First-principles data

Within DFT (r2SCAN), tetragonal HfPtAg₂ intermetallic (space group I4/mmm) is found to have a density of states within about 0.2 eV of the Fermi level of 0.427 states/eV per atom, a mean Fermi velocity of 4.427 10⁵ m/s, a Drude plasma energy (mean over directions) of 4.341 eV, a Drude plasma energy (in the basal plane) of 4.982 eV, a Drude plasma energy (along c) of 2.626 eV and a resistivity times mean free path, ρλ (mean over directions) of 18.57 10⁻¹⁶ Ω m².
TaFeRh2 (space group P4/mmm) was studied in hybrid DFT (HSE06), where its density of states within about 0.2 eV of the Fermi level equals 0.228 states/eV per atom, its spin polarisation near the Fermi level equals -59.76 % and its largest spin moment on one atom equals 3.251 μB.
tetragonal hafnium tantalum niobium germanide HfTaNb₂Ge₂ (space group I4mm) was studied in OFR2, where its density of states within about 0.2 eV of the Fermi level equals 0.374 states/eV per atom.
Within DFT (PBEsol), tetragonal TaTiNbAu intermetallic (space group P4mm) (in the unit cell of HfTiNbAu) is found to have a density of states within about 0.2 eV of the Fermi level of 0.957 states/eV per atom and a mean Fermi velocity of 3.450 10⁵ m/s.
hexagonal CoNiP (space group P6̄2m) was studied in OFR2, where its density of states within about 0.2 eV of the Fermi level equals 0.631 states/eV per atom.
La4SnSe3 (space group I4/mmm) (+0.8% uniaxial strain along [100]) was studied in DFT (r2SCAN), where its density of states within about 0.2 eV of the Fermi level equals 0.441 states/eV per atom, its energy relative to the unstrained cell equals 0.898 meV/atom and its uniaxial stress, positive in tension equals 1.140 GPa.
Within HISS, monoclinic Ag₂Al intermetallic (space group C2/c) (in the unit cell of Ag₂In) is found to have a density of states within about 0.2 eV of the Fermi level of 0.277 states/eV per atom.
Within vdW-DF-cx, orthorhombic TiPdGeSi (space group Pmn2₁) is found to have a density of states within about 0.2 eV of the Fermi level of 0.478 states/eV per atom.
hexagonal hafnium zirconium vanadium nitride HfZr₂VN₄ (space group P6̄m2) was studied in DFT (PBEsol), where its density of states within about 0.2 eV of the Fermi level equals 0.488 states/eV per atom, its shear modulus (Hill average) equals 141.1 GPa, its Young's modulus (Hill average) equals 361.4 GPa, its elastic constant C11 equals 489.4 GPa, its elastic constant C12 equals 158.3 GPa and its elastic constant C13 equals 157.2 GPa.
Within DFT (PBEsol), trigonal Ti₄In₂CO (space group P3̄m1) is found to have a density of states within about 0.2 eV of the Fermi level of 0.559 states/eV per atom, a shear modulus (Hill average) of 87.04 GPa, a Young's modulus (Hill average) of 216.8 GPa, an elastic constant C11 of 250.5 GPa, an elastic constant C12 of 70.70 GPa and an elastic constant C13 of 97.18 GPa.
Within HISS, tetragonal TiNi₂Ga intermetallic (space group P4/mmm) is found to have a density of states within about 0.2 eV of the Fermi level of 0.446 states/eV per atom and a mean Fermi velocity of 4.125 10⁵ m/s.
Within MS0, Ru3As2 (space group P-3m1) is found to have a density of states within about 0.2 eV of the Fermi level of 0.585 states/eV per atom.
Within DFT (PBEsol), tetragonal ZrTi₂Ru₃ intermetallic (space group P4/mmm) is found to have a density of states within about 0.2 eV of the Fermi level of 0.272 states/eV per atom, a shear modulus (Hill average) of 97.17 GPa, a Young's modulus (Hill average) of 253.9 GPa, an elastic constant C11 of 398.6 GPa, an elastic constant C12 of 115.1 GPa and an elastic constant C13 of 138.1 GPa.
tetragonal CdCuZn₂ intermetallic (space group P4/mmm) was studied in AM05, where its density of states within about 0.2 eV of the Fermi level equals 0.205 states/eV per atom.
Within DFT (r2SCAN), cubic tin tantalum carbide Sn₃TaC (space group Pm3̄m) is found to have a density of states within about 0.2 eV of the Fermi level of 0.725 states/eV per atom.
Within r2SCAN+D3(BJ)-ATM, WMo7 (space group Cmmm) is found to have a density of states within about 0.2 eV of the Fermi level of 0.484 states/eV per atom.
Within DFT-LDA, V4Au (space group I4/m) is found to have a density of states within about 0.2 eV of the Fermi level of 1.079 states/eV per atom.
Within WC, cubic ReFe₂In intermetallic (space group Fm3̄m) (in the unit cell of MnFe₂In) is found to have a density of states within about 0.2 eV of the Fermi level of 1.010 states/eV per atom, a mean Fermi velocity of 2.122 10⁵ m/s, a spin polarisation near the Fermi level of 56.79 % and a largest spin moment on one atom of 0.956 μB.
tetragonal ordered Zr₂.₅Ti₀.₅Sn (space group I4/mmm) was studied in AM05, where its density of states within about 0.2 eV of the Fermi level equals 1.211 states/eV per atom.
Rh5Ni (space group P4/mmm) (at 4 GPa) was studied in DFT (r2SCAN), where its density of states within about 0.2 eV of the Fermi level equals 1.335 states/eV per atom.
hexagonal hafnium zirconium vanadium nitride Hf₂ZrVN₄ (space group P6̄m2) (in the unit cell of Hf₂ZrTiN₄) was studied in hybrid DFT (HSE06), where its density of states within about 0.2 eV of the Fermi level equals 0.431 states/eV per atom.
Within LAK, tetragonal Ti₄RhCu intermetallic (space group P4/mmm) is found to have a density of states within about 0.2 eV of the Fermi level of 0.500 states/eV per atom.
Within DFT (PBEsol), trigonal Ta₂W₃Mo₄ intermetallic (space group P3̄m1) (remark: doubtful) is found to have a density of states within about 0.2 eV of the Fermi level of 0.425 states/eV per atom.
Within DFT (PBEsol), MnCoZn4 (space group P4/mmm) is found to have a density of states within about 0.2 eV of the Fermi level of 0.556 states/eV per atom, a spin polarisation near the Fermi level of -16.53 % and a largest spin moment on one atom of 2.633 μB.
rhombohedral Y₂Ru₃Ni intermetallic (space group R3̄m) was studied in DFT (r2SCAN), where its density of states within about 0.2 eV of the Fermi level equals 0.620 states/eV per atom, its Drude plasma energy (mean over directions) equals 3.396 eV, its Drude plasma energy (in the basal plane) equals 4.059 eV, its resistivity times mean free path, ρλ (mean over directions) equals 19.64 10⁻¹⁶ Ω m² and its resistivity times mean free path, ρλ (in the basal plane) equals 13.82 10⁻¹⁶ Ω m².
cubic ruthenium platinum phosphide RuPtP (space group F4̄3m) was studied in HSEsol, where its density of states within about 0.2 eV of the Fermi level equals 0.258 states/eV per atom and its mean Fermi velocity equals 11.04 10⁵ m/s.
Ru2O3 (space group C2/c) (on the lattice of Nb2O3) was studied in DFT-LDA, where its density of states within about 0.2 eV of the Fermi level equals 0.701 states/eV per atom.
tetragonal NbPt₃ intermetallic (space group P4/mmm) (in the unit cell of MoPt₃) was studied in AM05, where its density of states within about 0.2 eV of the Fermi level equals 0.765 states/eV per atom and its mean Fermi velocity equals 5.666 10⁵ m/s.
Within DFT-LDA, monoclinic calcium aluminum germanide CaAl₃Ge (space group Cm) (in the unit cell of CaGa₃Ge) is found to have a density of states within about 0.2 eV of the Fermi level of 0.298 states/eV per atom.
tetragonal Ti₂Mg intermetallic (space group I4/mmm) was studied in HISS, where its density of states within about 0.2 eV of the Fermi level equals 0.327 states/eV per atom and its mean Fermi velocity equals 3.560 10⁵ m/s.
tetragonal ZrZnGa₂ intermetallic (space group P4/mmm) was studied in DFT (PBEsol), where its density of states within about 0.2 eV of the Fermi level equals 0.241 states/eV per atom, its mean Fermi velocity equals 9.109 10⁵ m/s, its shear modulus (Hill average) equals 72.01 GPa, its Young's modulus (Hill average) equals 178.4 GPa, its elastic constant C11 equals 200.8 GPa and its elastic constant C12 equals 66.58 GPa.
Hf2CoPdGe2 (space group P3m1) was studied in HISS+SOC, where its density of states within about 0.2 eV of the Fermi level equals 0.302 states/eV per atom.